According to DD-r2SCAN, a hydrogen–boron defect pair (H_i–B_Si) in beta-Si3N4 (net spin 0 μB at charge 0 and 1 μB at charge -1, in a metastable form at charge 0) (remark: one charge is never the lowest (negative U)) has a (-1/0) defect level above the top of the valence band of 5.24 eV and a (-1/0) defect level below the bottom of the conduction band of 1.71 eV.
According to HSE06, free-standing 1T-SnS2 monolayer with In at the Sn site (remark: such sites, shapes and spins missed their lab check) has a net magnetic moment from spin at q = 0 of 1 μB, a d_min(In–S) in charge state 0 of 2.61 angstrom, a net atomic charge of In from Bader analysis, charge state 0 of 1.40 e, a net magnetic moment from spin at q = -1 of 0.0 μB, a d_min(In–S) in charge state -1 of 2.63 angstrom and a net atomic charge of In from Bader analysis, charge state -1 of 1.45 e.
According to r2SCAN+rVV10, a C atom (in C4H8O; bonded to 2 H and 2 C; C-C 1.51 to 1.52 Å) of reacted butanal (inserted into a surface Si-O bond) on amorphous SiO2 with 4.1 OH groups/nm² (coverage 0.69 per nm²) (remark: one small patch, and a learned potential made the glass; the surface is metastable, as it has a lower form; other products may be lower) has a shortest C–H bond length of 1.09 angstrom, a largest bond length d(C–H) of 1.10 angstrom and a height above the topmost non-hydrogen atom of the adsorbate-free surface of 0.3 angstrom.
According to DD-RSH-CAM, interstitial Mg in GeSi3 in P-4m2 (an ordered alloy) (remark: a lower state may be missing; a less sure level; may be too deep; this method missed its lab check) has a (+1/+2) defect level above the top of the valence band of 0.63 eV and a (+1/+2) defect level below the bottom of the conduction band of 0.26 eV.
At the HISS level, O vacancy with added N near the amorphous HfO2/amorphous InGa3Zn2O8 interface (0.2 Å into the amorphous HfO2 from interface 1) (remark: one site in one model; includes a wider rearrangement of the stack; a lower structure may be missing; the passivant doesn't stay bonded at the defect; not checked against measurements) shows a binding energy of N relative to a free N atom (positive if bound), Fermi level at the VBM of amorphous InGa3Zn2O8 of 8.34 eV and a binding energy Eb referenced to an isolated N atom, positive for a bound state, for the Fermi level at the middle of the amorphous InGa3Zn2O8 band gap of 4.53 eV.
According to ωB97M-V/SMD//B3LYP-D4, the aqueous oxidation of the Ge-H bond of GeH(GeH3)(OH)-H (a cluster model of germanium) by HO2⁻ (3 further explicit waters, etchant at 1 mol/L, multistep oxidation) (remark: this method missed its lab check; probably too high, as this functional overestimates saddles with a long O-O bond) has a TS2 free energy at 25 °C referenced to infinitely separated reactants (H-O bond making, Ge-H and O-O bond breaking) of 112.1 kJ/mol.
At the RPBE + transition-state theory with r2SCAN vibrations level, Rh2Si in Pnma (0.2 at.% excess Rh) (remark: the same calculation in r2SCAN missed its lab check on diffusion in compounds; a lower path may exist) shows an activation energy for net-transport (non-tracer) diffusion of whole formula units along the c axis at 300 °C of 3.09 eV, a log10 of the mass-transport (not tracer) diffusion coefficient of whole formula units in cm²/s at 100 °C along the c axis of -43.6, a log10 of the mass-transport (not tracer) diffusion coefficient of whole formula units in cm²/s at 300 °C along the c axis of -29.2 and a log10 of the mass-transport (not tracer) diffusion coefficient of whole formula units in cm²/s at 400 °C along the c axis of -25.1.
According to rev-vdW-DF2, the reaction of adsorbed MoCl5 with adsorbed Si to give adsorbed MoCl4 and adsorbed SiCl on Mo(110) pre-covered with 10.7 Si atoms per nm² (1.12 nm² cell) (remark: the saddle has no imaginary mode on a rigid slab; the barrier may be too low, as DFT didn't follow the whole path; DFT didn't follow the whole path) has a breaking Mo-Cl bond distance at the TS of 2.44 angstrom, a dTS(Cl-Si), forming bond of 2.91 angstrom, a transition-state net Bader charge of the adsorbate of -1.45 e and a change in forward activation energy on including zero-point energy of 0.01 eV.
At the B2GP-PLYP-D3(BJ)//ωB97X-D3(BJ) level, the gas-phase dissociative ionization e⁻ + IrOBr3 → IrOBr2 + Br⁺ + 2 e⁻ (remark: not checked against measurements) shows a 0 K thermochemical threshold energy of 13.61 eV.
According to r2SCAN ΔSCF on r2SCAN+rVV10 geometries, a Cl atom (bonded to Si of the surface) of reacted SiMeCl3 (split into CH3Cl2Si (on Ni and Si) and Cl (on Si)) on bare NiSi(010), in the setting Pnma, whose b is the shortest axis (coverage 0.89 per nm²) (remark: not checked against measurements; the thin slab distorts; the surface is metastable, as it has a lower form; other products may be lower) has a core-level Cl 2p3/2 binding-energy shift (relative to Cl bonded to Si in gaseous SiMeCl3, after adding the adsorbate-free surface's work function) of -2.82 eV, an initial-state part of the Cl 2p3/2 shift (relative to Cl bonded to Si in gaseous SiMeCl3, after adding the adsorbate-free surface's work function) of -0.16 eV and a final-state (screening) part of the Cl 2p3/2 shift (relative to Cl bonded to Si in gaseous SiMeCl3, after adding the adsorbate-free surface's work function) of -2.66 eV.
At the HSE06 (relaxed in HSE06) level, a-InGaZnO (In:Ga:Zn = 5:1:3) with one O atom replaced by N (at an O site originally bonded to Zn at 1.90 Å, Zn at 2.10 Å, In at 2.11 Å, In at 2.15 Å, Fermi level at the conduction band minimum, against ½N2 and ½O2) (remark: a learned potential made the glass; not checked against measurements, and a related check on crystals missed; one site in one model) shows an E^f (q = +1) of 5.28 eV and an E^f (q = -1) of 4.04 eV.
According to r2SCAN molecular dynamics, the recoil ejection of GeH2 from the surface of Si0.5Ge0.5(100)(2×1) with one H at each end of every dimer, after taking up 0.8 × 10¹⁴ HF/cm² (kick along the outward normal to the group GeH2 as a whole, which has 1 Ge-Si and 1 Ge-Ge bonds to the surface and whose Ge lies 1.38 Å below the highest atom, 1.22 nm² cell at 0 K, one trajectory after a recoil of 5.391 eV) has a F_restoring on GeH2 at t = 494.8 fs of 0.03 eV/Å.
According to PBEsol (partly with r2SCAN force constants) + T-matrix, S on O's site in ZnInGaO4 in R3m (ordered model, (1 Ga + 3 Zn)-coordinated O site, neutral) (remark: not checked against measurements; the real, disordered material conducts heat much less well) has a ν_res for phonon scattering of 2.4 THz.
At the PBEsol on r2SCAN geometries level, the four-layer ABC-stacked (cubic) inclusion on (0001) in Sc in P63/mmc (both faces together) (remark: not checked against measurements) shows a planar fault energy of 353 mJ/m².
According to LDA, rutile-type TiO2 with 2 substitutional N and 1 vacancy, both on the O sublattice, per 8 formula units (lowest arrangement found, stress-free, space group Imm2, the ideal rutile cell's axes a ≤ b) (remark: the same calculation in r2SCAN+rVV10 missed its lab check; undoped rutile TiO2 comes out much too soft) has a soft-mode frequency (E ∥ a) of 124 cm⁻¹, an ω_soft (E ∥ b) of 124 cm⁻¹, a soft TO mode frequency for E ∥ c of 135 cm⁻¹, a fraction of the a-axis ionic permittivity due to the soft mode of 0.18, a fractional soft-mode contribution to ε_ion along b of 0.18 and a c-axis soft-mode contribution normalized to the c-axis ionic dielectric constant of 0.45.
At the scalar-relativistic Hartree-Fock level, a neutral Br atom interacting with a neutral Y atom in vacuum (lowest electronic state found, classical scattering by the repulsive part of the potential, by centre-of-mass energy) (remark: not checked against measurements) shows a MTCS at 100 eV of 5.05 Å², a MTCS at 300 eV of 3.00 Å², a MTCS at 1000 eV of 1.53 Å² and a MTCS at 3000 eV of 0.810 Å².
According to scalar-relativistic LDA, a neutral F atom interacting with a neutral Mn atom in vacuum (lowest electronic state found, head-on collision, by centre-of-mass energy) (remark: not checked against measurements) has an internuclear separation at closest approach for E = 1000 eV of 0.3888 angstrom and an internuclear separation at closest approach for E = 3000 eV of 0.2421 angstrom.
According to transition-state theory on rev-vdW-DF2//r2SCAN+rVV10, the reaction O-H* + MoCl5 → O-MoCl4* + HCl at a full inhibitor layer of butanethiol (bound by BuSH + OH* → C4H9S* + H2O; 2.7 per nm²), less one molecule per cell, on amorphous TiO2 with 4.1 OH per nm² (1.46 nm² cell, gas at 10 Pa) (remark: not checked against measurements; from a constrained structure, not a true saddle; one patch of a glass that a learned potential made; the true top may be higher; with estimated vibrations) has a lg(k/s⁻¹) for the reaction starting from the adsorbed state, 400 °C of 2.4.
At the rev-vdW-DF2 level, the band of the rock of CH3 bonded to C (mixed with the rock of CH2 bonded to two C; rock of CH2 bonded to C and Si; the lower in wavenumber of 2 such; one mode per cell) at the reacting site after the step Si-H* + Si(nPr)(OMe)3 → Si-Si(nPr)(OMe)2* + MeOH on Si(100)-(2×1)-H phase with all dimers doubly occupied as H–Si–Si–H (1.2 nm² cell) (remark: the product may have lower forms) shows a wave number (harmonic) of 773 cm⁻¹.
At the rev-vdW-DF2//r2SCAN+rVV10 level, the ligand transfer F* + Si(CH3)4 → CH3* + SiF(CH3)3, which hands CH3 to a top Mg atom (originally bonded to 5 F) on MgF2 (110) (1.58 nm² cell) (remark: r2SCAN+rVV10 missed its lab check on barriers) shows a reaction barrier with respect to the adsorbed reactant of 2.44 eV, a transition-state energy vs. reactants at infinite separation of 1.70 eV, an Ea,rev (from the adsorbed products) of 0.65 eV and an overall barrier including desorption (largest rise from any state to a later one) of 2.44 eV.
At the r²SCAN level, a hydrogen–silicon defect pair (H_i–Si_Al) in sapphire (Al2O3) (in its lowest form at each charge) (remark: the pair may not be bound; not checked against measurements) shows a (0/+2) defect level above the top of the valence band of 4.18 eV, a pressure coefficient of the (+2/0) transition level relative to the valence band maximum of 15 meV/GPa and a pressure dependence of the (+2/0) level depth below EC, d(EC − ET)/dP of 34 meV/GPa.
According to r2SCAN-D4//ωB97X-D3(BJ), the gas-phase dissociative ionization e⁻ + Zr(SH)2 → Zr(SH)⁺ + SH + 2 e⁻ (remark: not checked against measurements; a ground state's spin is unsure) has a 0 K thermochemical threshold energy of 10.49 eV.
At the HSE06 + Boltzmann transport with a constant mean free path level, Mg2Ru5B4 in Pbam (r2SCAN structure, axes c < a < b) (remark: the same calculation in r2SCAN missed its lab check; a component's sign depends on the scattering that is assumed; so anisotropic that a polycrystal's value can lie far from the mean) shows an ordinary RH (B ∥ a, B → 0, 295 K) of 4.65 ×10⁻¹⁰ m³/C, an ordinary Hall coefficient for B ∥ b and ωcτ ≪ 1 at 295 K (RH < 0 for electrons) of 5.05 ×10⁻¹⁰ m³/C, a 295 K low-field ordinary Hall coefficient (B along c, electrons negative, holes positive) of -7.07 ×10⁻¹⁰ m³/C and an ordinary RH at 295 K (low-field limit, directional average, negative if electron-like) of 0.876 ×10⁻¹⁰ m³/C.
At the RPBE//rev-vdW-DF2 level, N(CH3)2(ads) → CH3NCH2(ads) + H(ads) on Ni-terminated δ-Ni2Si(100) (axes b < a < c) (remark: not checked against measurements) shows a ΔE_rxn (species adsorbed separately) of 0.11 eV.
According to r2SCAN+rVV10//rev-vdW-DF2, the reaction WF2* → WF* + F* on Si-terminated tetragonal WSi2(112) (remark: this method puts whole depositions too far uphill) has a ΔE_rxn (species adsorbed separately) of -1.45 eV.
At the ωB97M-V/SMD//B3LYP-D4 level, the first transition state in the aqueous cleavage of the Si-Br bond of SiH3-Br by HF (3 further explicit waters, etchant at 1 mol/L, associative path; at this point: Si-F forms and 2 H transfers) shows a WBI of the Si–Br bond to the leaving group of 0.81, a q_IAO(central Si) of 0.75 e, an intrinsic atomic orbital (IAO) charge of the departing bromine of -0.40 e and a WBI(Si–F, forming) of 0.11.
According to transition-state theory on r2SCAN+rVV10 (no better than guessing on published processes), the initial uptake of RuO4 after the inhibitor hexafluoroacetylacetone (enol) (100 Pa; a layer with a one-molecule gap in each cell wherever it stays) on pristine Ru(0001) against a methylated amorphous SiO2 model of SiOCH bearing 2.8 Si-CH3 and 1.4 OH groups per nm² (precursor at 10 Pa) (remark: this method missed its lab check on sticking probabilities; first steps on ideal surfaces, not a film's selectivity; one patch of a glass that a learned potential made; the slab may have a lower form; this approach missed its lab check on selectivity; uptake on Ru(0001) may be too high; uptake on SiOCH may be too low) has a log10 of the relative uptake rate on Ru(0001) versus SiOCH at 150 °C of 13.2, a log10 of the relative uptake rate on Ru(0001) versus SiOCH at 250 °C of 11.5 and a log10 of the relative uptake rate on Ru(0001) versus SiOCH at 350 °C of 10.2.
At the transition-state theory with Eckart tunneling on PBE0-D3(BJ)//ωB97X-D3(BJ) level, the gas-phase formation of Rh(C2H5)(PF3)2 and Zn(C2H5)Cl from RhCl(PF3)2 and Zn(C2H5)2 via ligand exchange (remark: not checked against measurements; overstated, as the saddle lies below the reactants) shows a log10 k at 100 °C (high-pressure limit, k in cm³ molecule⁻¹ s⁻¹) of -9.6, a log10 k at 200 °C (high-pressure limit, k in cm³ molecule⁻¹ s⁻¹) of -10.0, a log10 k at 300 °C (high-pressure limit, k in cm³ molecule⁻¹ s⁻¹) of -11.0 and a log10 k at 400 °C (high-pressure limit, k in cm³ molecule⁻¹ s⁻¹) of -11.8.
According to PBEsol, Mo substituting for Al at the (101)[010] symmetric tilt grain boundary in θ-CuAl2 (one solute atom per 0.92 nm²) (remark: not checked against measurements; a lower structure of the clean boundary exists) has a segregation energy at the most stable site, relative to a substitutional site in bulk CuAl2 (negative = favorable segregation) of -0.22 eV.
According to RPBE, Al vacancy in Al3Lu in Pm-3m (remark: the same calculation in r2SCAN missed its lab check on diffusion in compounds) has a diffusion barrier of 0.76 eV and an activation energy for diffusion (formation + migration), stoichiometric crystal at 300 °C of 1.88 eV.
According to LAK on r2SCAN geometries, a Zn atom (bonded to 4 O at 1.98 to 2.08 Å) in amorphous InGaZnO_x (In/Ga/Zn molar ratio 2/1/3) (defect-free, quenched sample 1) (remark: such values missed their lab check; a learned potential made the glass) has a C_Q (e²qQ/h) of ⁶⁷Zn of 17.4 MHz.
At the HSE06 on r2SCAN+rVV10 geometries level, a free-standing (110) film of 5 cation layers cut from cubic (Fm-3m) HfO2 (bare, held to its symmetry) (remark: this method missed its lab check; keeps its phase only while its symmetry is held; the k-mesh can miss a band edge) shows a bulk-referenced ionization potential (average of the two surfaces) of 6.23 eV.